Ge(111) with every top Ge atom bearing a single F, etch step Cl2(g) → Cl (on a further Ge) + Cl (on a further Ge), with the surface's Ge-Ge and Ge-Ge parted, and Ge-F formed (the first reaction of Cl2 near the Ge-Ge back bond of (*Ge)GeF3; once the site has reacted with 2 F2), surface unit cell of 1.25 nm² | r²SCAN+rVV10 (remark: not checked against measurements; an adsorbed atom starts beneath the surface) | reactant adsorption energy before reaction (negative means binding): -0.29 eV
mono-F-terminated Si(100)-(2×1) (one F bonded to each dimer atom), etch step (*Si)SiF3 + Br(g) → *Si• + SiBrF3(g) (Br• breaking the last Si-Si back bond; once the site has reacted with 2 F2), surface unit cell of 1.18 nm² | HSE06-D3(BJ)//r²SCAN+rVV10 (remark: not checked against measurements; without the halogen atom's spin-orbit coupling) | reactant adsorption energy before reaction (negative means binding): -0.17 eV | reaction energy from the separated reactants to the separated products: -1.69 eV
α-cristobalite SiO2(101) with a single-silanol density of 4.9 nm⁻², reaction O-ZrI3* + NH3 → O-ZrI2(NH2)* + HI (co-reactant's ligand exchange; following O-H* + ZrI4 → O-ZrI3* + HI; the grafted Zr is bonded to one O and one OH of the surface), 1.63 nm² surface cell | rev-vdW-DF2//r²SCAN+rVV10 (remark: not checked against measurements) | E_ads before reaction (negative = bound): -1.10 eV | reaction energy from separated reactants to separated products: 0.90 eV | reaction energy from separated reactants to separated products at the most favorable site found: 0.71 eV | ΔE (separated reactants → adsorbed products, before desorption): 0.33 eV | energy cost of releasing the product molecule from the surface into the gas phase: 0.57 eV
HfO2(-111) (monoclinic, fluorinated surface, 18.3 F/nm²), etch step HCl(g) → Cl (on 1 Hf) + H (on 1 O), with the surface's Hf-F and Hf-F formed, and O-Hf and Hf-F parted (HCl splitting its H-Cl bond, starting over Hf and O), surface unit cell of 1.31 nm² | r²SCAN+rVV10 (remark: not checked against measurements; the surface is metastable, as it has a lower form) | reactant adsorption energy before reaction (negative means binding): -0.40 eV | product energy with respect to the separated reactants: 0.55 eV